Computed values

## In3AlO6 [R3]
DFT-PBE results
lowest optical phonon at the zone centre (negative if imaginary): 127.5 cm⁻¹
mean electronic relative permittivity: 4.677
long-wavelength refractive index (mean over directions): 2.163

## cubic perovskite CsCdF₃
DFT-r2SCAN results
calculated band gap: 4.08 eV

## Zr₂NSe [P4/mmm]
SevenNet-0 (machine-learned potential) results
shear modulus (Hill average): 49.24 GPa
Young's modulus (Hill average): 135.9 GPa
elastic constant C11: 243.6 GPa
elastic constant C12: 175.7 GPa
elastic constant C13: 134.6 GPa
elastic constant C33: 332.1 GPa

## SmTiVFe10 [Imm2]
DFT-PBE results
lattice constant a: 4.689 Å
lattice constant b: 8.528 Å
lattice constant c: 8.613 Å

## 4H diamond (C) [P63/mmc]
MEAM (force field) results
bulk modulus: 444 GPa
observed: C (diamond, Fd-3m): bulk modulus = 450 GPa

## ordered MnHf₀.₅Ti₀.₅O₃ [R3]
SevenNet-l3i5 (machine-learned potential) results
lowest optical phonon at the zone centre (negative if imaginary): 132.4 cm⁻¹

## In₂AlAs₃ [P3m1]
DFT-PBEsol results
volume: 26.3 Å³/atom

## WMo₂C₃ [P6̄m2]
DFT-PBEsol results
lattice constant a: 2.894 Å
lattice constant c: 8.441 Å
density: 11.17 g/cm³
mean distance to the nearest neighbour: 2.183 Å
shortest distance from W to its first shell of neighbours: 2.187 Å
longest distance from W to its first shell of neighbours: 2.187 Å

## Sn4SSeTe2 [Pm], +1.6% biaxial strain in the (001) plane
GW (G0W0 from PBE) results
calculated band gap: 0.88 eV

## TaW2MoS8 [P3m1]
GFN1-xTB (tight binding) results
remark: doubtful: it relaxed to a cell whose proportions differ from the given one's by over 8%
volume: 17.1 Å³/atom

## NbTa3Si4 [Pmmm]
DFT-PBE results
formation energy: -0.26 eV/atom

## Ta4NbVN6 [P-6]
DFT (LDA) results
calculated band gap: 0.00 eV

## ordered W₀.₅Mo₀.₅S₂, 2D slab, +1% in-plane biaxial strain
HSE06@PBE results
electron affinity: 3.90 eV

## Al₇As₆Sb [I4̄m2]
PET-OMAD-S (machine-learned potential) results
shear modulus (Hill average): 34.48 GPa
Young's modulus (Hill average): 87.68 GPa
elastic constant C11: 114.9 GPa
elastic constant C12: 27.57 GPa
elastic constant C13: 48.82 GPa
elastic constant C33: 95.23 GPa

## ordered Cd₀.₅Zn₀.₅S [P4̄m2], under uniaxial strain of -4.5% in the [100] direction
GW (G0W0 from PBE) results
calculated smallest direct gap: 2.042 eV

## Na2Mg2CTe [Pmm2]
DFT-PBEsol results
lattice constant a: 4.163 Å
lattice constant b: 4.719 Å
lattice constant c: 7.329 Å
density: 2.701 g/cm³
mean distance to the nearest neighbour: 2.505 Å

## NaMnO₂ [P1̄], (001) biaxial strain, ε∥ = -3.6%, ε⊥ = 0
DFT (LDA) results
magnetic moment: 0.00 μB/atom

## AgCu₂Sn [F4̄3m], under 8 GPa pressure
r2SCAN+rVV10 results
density of states within about 0.2 eV of the Fermi level: 0.194 states/eV per atom
mean Fermi velocity: 13.65 10⁵ m/s

## ordered AlSb₀.₅As₀.₂₅P₀.₂₅ [P4̄2m]
DFT-PBE results
formation energy: -0.31 eV/atom

## Ca₂AsCl [P3m1]
DFT-PBEsol results
lattice constant a: 4.312 Å
lattice constant c: 7.230 Å
density: 2.717 g/cm³
mean distance to the nearest neighbour: 2.810 Å
shortest distance from As to its first shell of neighbours: 2.826 Å
longest distance from As to its first shell of neighbours: 2.937 Å

## InGaSb2 [P3m1], +1% biaxial strain in the (0001) plane
DFT-HSE06 results
remark: doubtful: the step to a band edge, which was taken from another method's bands, may not hold here
calculated band gap: 0.00 eV
observed: unstrained Ga0.5In0.5Sb (alloy, F-43m): band gap = 0.43 eV

## ordered Sn₀.₇₅Si₀.₂₅O₂ [R3̄], biaxially strained by +1% in the (0001) plane
MACE-MPA-0 (machine-learned potential) results
volume: 10.5 Å³/atom

## ordered GaTe₀.₅Se₀.₂₅S₀.₂₅ [P3m1]
r2SCAN+D3(BJ) results
calculated band gap: 0.79 eV

## Mg₂ZrSnO₆ [P4/mmm]
HSE06@PBE results
calculated smallest direct gap: 2.559 eV